Computed values

corundum (aluminium oxide), substitutional Nb impurity at the Al site, q = +2, defect density 1×10²⁰ cm⁻³, without phonon-carrier scattering
functional: HSE06 (partly with r²SCAN force constants) + T-matrix and Boltzmann transport
remark: the same calculation in r2SCAN missed its lab check on dopants that give free carriers; the defect's scattering is probably a little low
mean phonon-defect scattering rate τ⁻¹ at a frequency of 2 THz: 1.3 ns⁻¹
mean phonon-defect scattering rate τ⁻¹ at a frequency of 3 THz: 13 ns⁻¹
mean phonon-defect scattering rate τ⁻¹ at a frequency of 4 THz: 190 ns⁻¹
mean phonon-defect scattering rate τ⁻¹ at a frequency of 6 THz: 140 ns⁻¹
mean phonon-defect scattering rate τ⁻¹ at a frequency of 8 THz: 140 ns⁻¹
mean phonon-defect scattering rate τ⁻¹ at a frequency of 12 THz: 180 ns⁻¹

the gas-phase dissociation WCp(CO)2(NO)⁺ → W(CO)2(NO) + Cp⁺
functional: ωB97M-V//ωB97X-D3(BJ)
remark: not checked against measurements
fragmentation energy at 0 K: 6.72 eV

the reaction CH2NC* + O* → CHNC* + OH* on Ni(111)
functional: optB88-vdW//rev-vdW-DF2
remark: not checked against measurements
reaction energy relative to isolated adsorbed species, without coadsorbate interactions: 0.46 eV

substitutional nitrogen impurity (N_O) in an amorphous oxide of In and Ga in the atomic ratio 1:2, O site, first coordination shell in the undefected structure: 3 Ga at 1.88, 1.91, 1.95 Å
functional: HSE06
remark: a learned potential made the glass; not checked against measurements, and a related check on crystals missed; one site in one model
V_O filling energy per ½N2 (charge 0 vacant, -1 occupied, εF at the CBM, negative if energy is released): -0.91 eV
V_O filling energy per ½N2 (charge +2 vacant, -1 occupied, εF at the CBM, negative if energy is released): -1.04 eV

3C-silicon carbide, substitutional Au impurity at the Si site, neutral defect with 3 unpaired electrons
functional: r2SCAN
Au off-site displacement Δr: 0.00 angstrom

B-tantalum(V) oxide in No. 15, substitutional C impurity at the O site, Wyckoff position 8f, coordinated by 2 Ta at 1.92 Å on average
functional: HSE06
remark: the host's gap is unsure
transition level ε(2+/4+) measured from the VBM: 3.18 eV
transition level ε(2+/4+) measured down from the CBM: 1.58 eV

Ru(0001), with a full layer of H in fcc hollows, Co atom (in C3H2CoNO4; bonded to H, 3 C and N, and to Ru of the surface) of reacted Co(CO)3(NO) (turned into C3HCoNO4 (with H from the slab, on H and Ru)), coverage 0.99 per nm²
functional: r²SCAN ΔSCF on r²SCAN+rVV10 geometries
remark: its lab check passed, but had no case like this; its calibration, in a metal, may not carry over; other products may be lower; less sure for a transition metal in a compound
Co 2p3/2 BE (vs. EF, one-point calibration to experiment): 780.11 eV

aqueous Si(OH)2F-OSiH3 + HF reaction (Si–O cleavage, SiO2 cluster model), 3 additional explicit H₂O, etchant at 1 mol L⁻¹, associative reaction path
functional: ωB97M-V/C-PCM//B3LYP-D4
remark: this method missed its lab check; the change with temperature is unreliable
log10 of the pseudo-first-order Eyring rate constant per bond in s⁻¹ at 80 °C and 1 mol/L etchant: 3.6

polar Pca2_1 HfO2(001) slab between two IrAl(110) electrodes held at the same potential, 8-cation-layer film, IrAl (CsCl structure) strained to the film lattice, abrupt monodomain model, polarization referenced to the cubic fluorite phase and pointing from the first layer to the last
functional: r²SCAN+rVV10
remark: not checked against measurements
out-of-plane polar shift between the cation and anion sublattices at cation layer 2: 0.28 angstrom
out-of-plane polar shift between the cation and anion sublattices at cation layer 3: 0.29 angstrom
out-of-plane polar shift between the cation and anion sublattices at cation layer 4: 0.30 angstrom
out-of-plane polar shift between the cation and anion sublattices at cation layer 5: 0.30 angstrom
out-of-plane polar shift between the cation and anion sublattices at cation layer 6: 0.31 angstrom
out-of-plane polar shift between the cation and anion sublattices at cation layer 7: 0.32 angstrom

otherwise bare NiSi(010) slab (Pnma, with b the smallest lattice parameter) carrying 3.5 H adatoms per nm², reaction H(g) → H(surface), 1.13 nm² supercell
functional: rev-vdW-DF2//r²SCAN+rVV10
remark: not checked against measurements; the starting surface has a lower form
mean reaction energy between zero coverage and this coverage: -2.94 eV

amorphous InGaZnO4 of low density (5.24 g/cm³), Zn atom (bonded to 4 O; 3.35 Å from the defect) at an O vacancy (charge +2; the missing O was bonded to 1 In, 1 Ga and 1 Zn; nearest metals Zn at 2.2 Å, Ga at 3.0 Å, Zn at 3.4 Å, In at 3.4 Å and Zn at 3.4 Å)
functional: r2SCAN
remark: such values missed their lab check; a learned potential made the glass; the structure isn't a minimum in HSE06; includes a lasting rearrangement of the glass
QCC C_Q for Zn-67: 21.7 MHz
η (EFG): 0.40

H2O adsorbed on AlN(0001), with OH on three in four of the top Al atoms and H2O on the rest, 1.00 intact molecules per nm²
functional: r²SCAN+rVV10
remark: the slab has an unscreened polarization field; the surface is metastable, as it has a lower form
shortest bond from adsorbate O to surface H: 1.11 angstrom
closest H···O hydrogen-bonding contact from adsorbate O-H to the acceptor O: 1.32 angstrom
largest change in O–H bond distance upon adsorption: 0.063 angstrom

wurtzite ZnO in P63mc, interstitial Na, in the lowest form on its migration path
functional: r2SCAN
remark: a rival form or path lies close; not checked against measurements
lowest principal value of the defect elastic dipole, q = +1, Fermi energy at the valence-band maximum (expansion positive): 7.7 eV
middle of the three eigenvalues of the elastic dipole P, charge state q = +1, Fermi level pinned at the VBM, P > 0 for expansion: 11.4 eV
highest elastic dipole principal value for the defect with charge +1, Fermi level at the top of the valence band (expansion positive): 11.4 eV

Sr single atom + V_S(top) in free-standing 1H-WS2 monolayer, at the transition state for crossing the sheet
functional: r²SCAN+rVV10
sheet deformation energy: 8.24 eV

Si(111), with one Cl on each top Si atom, after replacing 0.9 Cl per nm² by F, 1.15 nm² cell
functional: rev-vdW-DF2//r²SCAN+rVV10
remark: r2SCAN+rVV10 missed its lab check on level shifts
ΔE_vac vs. the unmodified surface (referenced to the potential deep in the slab): 0.07 eV

isolated Cu atom dissolved in low-density a-SiO2, q = +2, midgap Fermi level, mean over the most stable site in each supercell
functional: PBEsol on r²SCAN geometries
remark: not checked against measurements; the glass is a bond-switching model
solution energy referenced to bulk Cu: 5.44 eV
formation energy with μ_Cu set to the energy of an isolated Cu atom: 1.36 eV

β-Si3N4(0001) with 6.0 NH2 and 6.0 NH per nm², etch step (*N)2(*NH)Si(OCH3) + HF(g) → (*N)2(*NH)SiF + CH3OH(g) (HF replacing OCH3), 1.50 nm² cell
functional: r²SCAN+rVV10
remark: charges from the smooth valence density
Bader charge of the reacting Si atom at the transition state: 3.08 e
Bader charge of the reacting O atom at the transition state: -1.32 e
Bader charge of the reacting F atom at the transition state: -0.81 e
Bader charge of the reacting H atom at the transition state: 0.70 e

a-InGaZnO (In:Ga:Zn = 2:1:1), Zn atom (bonded to 4 O; 3.10 Å from the defect) at interstitial H (charge -1; as H on metal; nearest metals In at 1.8 Å, Zn at 2.0 Å, In at 2.8 Å, In at 2.9 Å and Ga at 2.9 Å)
functional: LAK on r²SCAN geometries
remark: such values missed their lab check; a learned potential made the glass; usually not the lowest form at this charge
QCC C_Q for Zn-67: 14.8 MHz

gas-phase dissociation GeH2(py) → GeH2 + pyridine, py: pyridine
functional: PBE0-D3(BJ)//ωB97X-D3(BJ)
remark: not checked against measurements
0 K bond dissociation energy: 1.12 eV

the CsCl-type IrAl(110) / 4 atomic planes of hcp Ru(0001) / CsCl-type IrAl(110) junction, listed from the bottom up, matched at 5:10:5 surface cells, strained by up to 3.2%, close-packed rows parallel
functional: PBEsol + Landauer transport
remark: the same calculation in r2SCAN missed its lab check on sharp joins of pure metals; an idealized interface
resistance-area product: 7.88 fΩ m²
electron reflection coefficient R (mean): 72.0 %
Landauer–Büttiker conductance per unit area: 0.09129 ×10¹⁵ S/m²

tetragonal germanium oxide, substitutional Zn impurity at the Ge site, charge -2, atom: Ge with 6 O at 1.81 to 1.93 Å, 2.8 Å from the defect
functional: HSE06 ΔSCF on r²SCAN geometries
remark: such values missed their lab check
ΔBE(Ge 2p) vs. defect-free bulk: -0.95 eV

gas-phase ion-pair formation e⁻ + MoCpH(CO)2 → MoH(CO)2⁺ + Cp⁻ + e⁻
functional: r²SCAN-D4//ωB97X-D3(BJ)
remark: not checked against measurements; a ground state's spin is unsure
thermodynamic threshold energy at 0 K: 10.05 eV

HfO2 in Pca21, Ru migration by the interstitial mechanism, path: the lowest for long-range travel along one line, charge +1
functional: PBEsol
remark: not checked against measurements
migration energy ΔEm: 2.57 eV

reaction Rh(acac)(cod)(g) + 67/2 H2O2(g) → Rh(s) + 13 CO2(g) + 43 H2O(g), acac: acetylacetonate, cod: 1,5-cyclooctadiene
functional: r²SCAN+rVV10//rev-vdW-DF2
remark: this method missed its lab check, putting depositions too far uphill
reaction energy (electronic): -106.55 eV
Gibbs reaction energy at 200 °C, all gases at 1 bar each: -121.51 eV
Gibbs reaction energy at 300 °C, all gases at 1 bar each: -124.45 eV
Gibbs reaction energy at 400 °C, all gases at 1 bar each: -127.32 eV